DFT results

Task: estimate the HSE06 ΔSCF on r2SCAN+rVV10 geometries result for an N atom (in C10H31N5Ta; bonded to H, 2 C and Ta) of reacted Ta(NMe2)5 (turned into C10H31N5Ta (with H from the slab, on O)) on amorphous SiO2 surface at a coverage of 4.1 OH per nm² (coverage 0.69 per nm²) (remark: not checked against measurements; one small patch, and a learned potential made the glass; the surface is metastable, as it has a lower form; other products may be lower).
Answer: core-level N 1s binding-energy shift (relative to N bonded to 2 C and Ta in gaseous Ta(NMe2)5, the mean over its unlike such atoms) 2.10 eV

Q: What does harmonic transition-state theory on RPBE//rev-vdW-DF2 give for surface decomposition of HCN* to CN* + H* on the Si termination of tetragonal-phase WSi2(112)?
A: The 300 °C reverse rate constant per site at unit coverages, log10(k/s⁻¹) is -1.3 and the log₁₀ of the surface reaction probability per collision from the gas phase at 300 °C is -5.5.

Q: What does DFT (r2SCAN) give for a Zn atom (bonded to 4 O; 3.97 Å from the defect) at interstitial H (charge +1; as a hydroxyl; nearest metals Zn at 2.4 Å, Zn at 2.6 Å, Zn at 2.6 Å, In at 2.7 Å and Zn at 2.8 Å) in amorphous In-Zn oxide (In:Zn = 1:2) (remark: such values missed their lab check; a learned potential made the glass)?
A: The ⁶⁷Zn quadrupole coupling constant (C_Q) is 20.9 MHz and the EFG asymmetry parameter η is 0.60.

Task: estimate the r2SCAN on HSE06 geometries result for an O interstitial defect neighboring the vacancy (O_i–V_Ge) in Ge (at the measured lattice, charge -1, spin 1/2, about Cs symmetry, nucleus: Ge with 3 Ge at 2.46 to 2.55 Å, 3.19 Å from the atom with the most spin) (remark: probably depends on the cell's size; sensitive to the k-mesh; the isotropic part lacks core polarization).
Answer: isotropic hyperfine coupling A_iso of the ⁷³Ge nucleus -233 MHz and ⁷³Ge axial hyperfine parameter b (defined by A∥ = a + 2b) -6.23 MHz

Task: estimate the LDA on r2SCAN+rVV10 geometries result for a free-standing (111) film of 2 cation layers cut from cubic P-43m HfO2 (bare) (remark: not checked against measurements; the film left that phase as it relaxed, and what it became depends on the search).
Answer: slab energy in excess of the bulk crystal divided by the total area of both surfaces 1.361 J/m^2, energy with respect to the bulk monoclinic (P21/c) phase 1070.5 meV per cation and magnitude of the vacuum-level offset between the two faces 0.00 eV

Q: What does dielectric-dependent r2SCAN hybrid on r2SCAN geometries give for the basal Shockley partial with an angle of 90° between its Burgers vector and line direction in SiC (P63mc) (4H polytype, Burgers vector 1/3⟨1-100⟩, line along ⟨11-20⟩, glide plane (0001), core structure: glide set, with the double-period reconstruction, dipole array with cores 19 Å apart) (remark: not checked against measurements)?
A: The average line energy of the C- and Si-terminated dislocation cores, sum of core, elastic strain and fault terms is 1.429 eV/Å.

Task: estimate the DFT (r2SCAN) result for a nitrogen–gallium divacancy (V_N–V_Ga) in GaN (net spin 2 μB at charge +2 and 1 μB at charge +1) (remark: this method missed its lab check).
Answer: (+1/+2) double donor level above the valence band 0.35 eV and (+1/+2) double donor level below the conduction band 2.01 eV

Task: estimate the PBEsol on r2SCAN+rVV10 geometries result for a shorted capacitor of polar (Pca21) Hf0.5Zr0.5O2 (001) between Ti-ended TiN(111) electrodes (8 cation planes thick, ordered alloy, rock-salt TiN strained to fit the film, abrupt single-domain model, polarization counted from cubic fluorite, with 1/6 O removed for each outermost cation at its top interface) (remark: not checked against measurements; a band edge is near the Fermi level in r2SCAN+rVV10, so carriers may spill into the film; such voltages were far off in lab checks, mostly with the wrong sign).
Answer: Vbi at D = 0 (top electron barrier minus bottom) -0.10 V